TaIr (#221); DFT (r2SCAN); formation energy from the elements: -0.30 eV atom⁻¹
CsKCa2Sb2 (#99); PET-OMat-S (machine-learned potential); formation energy from the elements: -0.80 eV atom⁻¹
MgY2SiSe6 (#148); SevenNet-l3i5 (machine-learned potential); formation energy from the elements: -1.17 eV atom⁻¹
Co5PdCu2 (#160); SevenNet-l3i5 (machine-learned potential); formation energy from the elements: 0.02 eV atom⁻¹
Nb2WVSe8 (#65); DFT-PBEsol; formation energy from the elements: -0.50 eV atom⁻¹
Co3Ni2 (#166); DFT (r2SCAN); formation energy from the elements: -0.01 eV atom⁻¹
Ni3Pt4Cu (#123); vdW-DF-cx (remark: doubtful: it includes the strain energy of another functional's geometry); formation energy from the elements: -0.09 eV atom⁻¹
Mo2RuCo (#123); RPA@r2SCAN; formation energy from the elements: 0.07 eV atom⁻¹
Ni3PdInBi (#187); DFT (LDA); formation energy from the elements: 0.04 eV atom⁻¹
Cs2Sr2PAs (#99); PBEsol+D3(BJ); formation energy from the elements: -0.83 eV atom⁻¹
KHgH3 (#221); DFT (LDA); formation energy from the elements: -0.17 eV atom⁻¹
CoCu (Pm-3m); DFT (r2SCAN); formation energy from the elements: 0.31 eV atom⁻¹
Cu6S3Se2Te (R3m); MACE-MPA-0 (machine-learned potential); formation energy from the elements: -0.15 eV atom⁻¹
TaNbPdS6 (#8); hybrid DFT (HSE06) (remark: doubtful: it includes the strain energy of another functional's geometry); formation energy from the elements: -0.96 eV atom⁻¹
Ta5Nb3N6 (#12); DFT-PBEsol; formation energy from the elements: -1.13 eV atom⁻¹
LaCuCdAs2 (#156); PET-OMAD-S (machine-learned potential); formation energy from the elements: -0.66 eV atom⁻¹
Pt4In3Al (I4/mmm); DFT (r2SCAN); formation energy from the elements: -0.56 eV atom⁻¹
Cu2HgPbS2Se2 (#42); DFT (r2SCAN); formation energy from the elements: -0.28 eV atom⁻¹
Hf2Nb7C6 (P1); PET-OMAD-S (machine-learned potential); formation energy from the elements: -0.67 eV atom⁻¹
Hf2VRu (#123); DFT (LDA) (remark: not the ground state; doubtful: it includes the strain energy of another functional's geometry); formation energy from the elements: -0.25 eV atom⁻¹
InTlF6 (#148); SevenNet-0 (machine-learned potential); formation energy from the elements: -2.12 eV atom⁻¹
OsNi4 (#71); DFT (r2SCAN); formation energy from the elements: 0.11 eV atom⁻¹
La3Pd2Ge2 (#71); r2SCAN+rVV10; formation energy from the elements: -0.92 eV atom⁻¹
Sn2Cd3SeTe4 (#8); PET-MAD-S 1.6 (machine-learned potential); formation energy from the elements: -0.38 eV atom⁻¹